We ran r2SCAN on diffusion of Mg atoms along the Σ5 (310) symmetric tilt grain boundary ([001] tilt axis) in bcc Mo (remark: this method missed its lab check; may depend on the cell's width) and found that its energy barrier for Mg interstitial or interstitialcy migration along [001] is 1.00 eV and its energy barrier for Mg interstitial or interstitialcy migration along [1-30] is 1.00 eV.